First-principles data

PtSi2 (#58), Ga_Si, 1 in 16 / DFT (LDA) / average DOS within approximately ±0.4 eV of the Fermi level: 0.350 states/eV per atom
PtPd6Cu (P4/mmm) / DFT-HSE06 / average DOS within approximately ±0.4 eV of the Fermi level: 1.046 states/eV per atom